First-principles data

compound, space group, system, method, result, experiment
CdMnTe2, Cm, -, TASK, highest spin magnetic moment among all atomic sites 4.464 μB, -
BaSr2Mg3O6, C2, +4.5% shear strain between [100] and [010], rigid-ion Morse (force field), strain energy per atom 2.241 meV per atom; shear stress σ_s 0.990 GPa, -
coesite (SiO2), -, "-2.4% uniaxial strain along [001], other dimensions held", r²SCAN, m_h* (harmonic average over directions) 3.271 m_e; strain energy per atom 3.893 meV per atom; uniaxial stress σ (positive in tension) -4.061 GPa, -
UGeSe, #139, +1% uniaxial strain along [001], mBEEF, density of states within about 0.2 eV of the Fermi energy 1.596 states/eV per atom; spin polarization P close to the Fermi level 87.13 %; highest spin magnetic moment among all atomic sites 2.145 μB, "unstrained UGeSe (UGeTe type, I4/mmm): ordered moment = 0.3 μB (for U)"